With transition-state theory on optB88-vdW//r2SCAN+rVV10 (no better than guessing on published processes), we obtain for the initial uptake of tricarbonyl(trimethylenemethane)ruthenium after the inhibitor aniline (100 Pa; a full layer wherever it stays) on pair of bare Ru(0001) and, as its reference, amorphous SiO2 with 4.1 OH/nm² (precursor at 10 Pa) (remark: r2SCAN+rVV10 missed its lab check on sticking probabilities; first steps on ideal surfaces, not a film's selectivity; one patch of a glass that a learned potential made; the limits are for a further step that takes 1 s or no time; the reference surface relaxed to a lower form; the slab has a lower form; this approach missed its lab check on selectivity; uptake on Ru(0001) may be too high) a log10 uptake-rate ratio, Ru(0001) over SiO2, at 250 °C (lower bound) of 4.7, a log10 uptake-rate ratio, Ru(0001) over SiO2, at 350 °C (lower bound) of 4.8, a maximum log10 ratio of uptake rates, Ru(0001) over SiO2, at 250 °C (upper bound) of 6.9 and a maximum log10 ratio of uptake rates, Ru(0001) over SiO2, at 350 °C (upper bound) of 8.7.